B3LYP-D4/C-PCM gives the second transition state in the aqueous cleavage of the Si-O bond of Si(OSiH3)F2-OSiH3 (a cluster model of SiO2) by water (helped by ethylenediamine) (3 further explicit waters, etchant at 1 mol/L, associative path; at this point: 2 H transfers) a d(Si–O) for the bond to the leaving group of 1.657 Å and a modulus of the imaginary frequency ωi of 975 cm⁻¹.

B3LYP-D4/C-PCM gives the first intermediate in the aqueous cleavage of the Si-O bond of Si(OH)F2-OH by HF2⁻ (3 further explicit waters, etchant at 1 mol/L, associative path; at this point: adduct) a d(Si–O) for the bond to the leaving group of 1.681 Å.

ωB97X-D3(BJ) gives the gas-phase reaction Si(CH3)3(OCH3) + SiH3OH → Si(CH3)3(OSiH3) + CH3OH (second reactant: a molecular model of a lone silanol, in its smallest model; surface modeled: silica) a length of the new silicon–oxygen bond in the first reaction product of 1.66 Å, a Mayer bond order of the first product's new silicon–oxygen bond of 1.06, a Si Hirshfeld charge (reaction site, first product) of 0.46 e, a r(H–O) for the bond formed in the second product of 0.96 Å and a Mayer bond order of the new H-O bond in the second product of 0.98.

B3LYP-D4/C-PCM gives the first intermediate in the aqueous cleavage of the Si-O bond of Si(OSiH3)3-OH (a cluster model of SiO2) by HF with H3O⁺ (3 further explicit waters, etchant at 1 mol/L, its parts already together, associative path; at this point: adduct) a d(Si–O) for the bond to the leaving group of 1.706 Å, a Si–F bond distance (new bond) of 1.737 Å and an angle between the newly formed bond and the leaving-group bond of 88 °.

B3LYP-D4/C-PCM predicts that the fourth transition state in the aqueous cleavage of the Si-O bond of SiF3-OB(OH)2 (a cluster model of borosilicate glass) by HF2⁻ (3 further explicit waters, etchant at 1 mol/L, associative path; at this point: Si-O breaks and H transfer) has a d(Si–O) for the bond to the leaving group of 2.823 Å and a modulus of the imaginary frequency ωi of 63 cm⁻¹.

B3LYP-D4/C-PCM predicts that the second transition state in the aqueous cleavage of the Si-O bond of Si(NH2)(OH)2-OSiH3 (a cluster model of silicon oxynitride) by acid hydrolysis with H3O⁺ (3 further explicit waters, etchant at 1 mol/L, associative path; at this point: H transfer) has a d(Si–O) for the bond to the leaving group of 1.647 Å and a modulus of the imaginary frequency ωi of 421 cm⁻¹.

B3LYP-D4/C-PCM predicts that the second transition state in the aqueous cleavage of the Si-O bond of Si(CH3)3-OSiH3 (a cluster model of a low-k organosilicate) by HF (3 further explicit waters, etchant at 1 mol/L, associative path; at this point: Si-O breaks and 2 H transfers) has a d(Si–O) for the bond to the leaving group of 1.902 Å and a modulus of the imaginary frequency ωi of 448 cm⁻¹.

B3LYP-D4/C-PCM predicts that the second saddle point along the reaction coordinate for Si–O cleavage by OH⁻ in water (SiO2 modeled as a Si(OH)3-OSi(OH)F2 cluster) (3 further explicit waters, etchant at 1 mol/L, associative path; at this point: Si-O breaks) has a d(Si–O) for the bond to the leaving group of 2.258 Å and a modulus of the imaginary frequency ωi of 174 cm⁻¹.